crystal, symmetry, system, method, remark, result
NbWSe4, P-6m2, on the lattice of NbWS4, vdW-DF-cx, -, density of states N(E) averaged over approximately EF ± 0.2 eV 0.468 states/eV per atom
SnCdSeTe, R3m, -, DFT (LDA), -, density of states N(E) averaged over approximately EF ± 0.2 eV 0.178 states/eV per atom; ⟨vF⟩ 5.136 10⁵ m/s
PdPtSe2, C2/m, on the lattice of PdPtTe2, PBE+D3(BJ), -, density of states N(E) averaged over approximately EF ± 0.2 eV 0.609 states/eV per atom
WNbCrN3, Imm2, -, DFT (PBEsol), -, density of states N(E) averaged over approximately EF ± 0.2 eV 0.420 states/eV per atom; spin polarization near EF 28.27 %; maximum local spin moment 2.558 μB
TiSiCSn, Pmm2, -, DFT (PBEsol), -, density of states N(E) averaged over approximately EF ± 0.2 eV 0.701 states/eV per atom; ⟨vF⟩ 2.559 10⁵ m/s; spin polarization near EF 6.19 %; maximum local spin moment 0.702 μB
Ru4GeP, P4mm, -, rev-vdW-DF2, "doubtful: the average over energy may be far from the value at the Fermi level itself, and can even change the other way", density of states N(E) averaged over approximately EF ± 0.2 eV 1.053 states/eV per atom
Ni3In2Sb2, C2/m, +3% biaxial strain in the (001) plane, DFT (r2SCAN), -, density of states N(E) averaged over approximately EF ± 0.2 eV 0.337 states/eV per atom; strain energy per atom 13.78 meV/atom; ⟨σ∥⟩ (tension positive) 4.233 GPa
HfTi2N3, I4/mmm, +1.5% biaxial strain in the (001) plane, DFT (LDA), -, density of states N(E) averaged over approximately EF ± 0.2 eV 0.398 states/eV per atom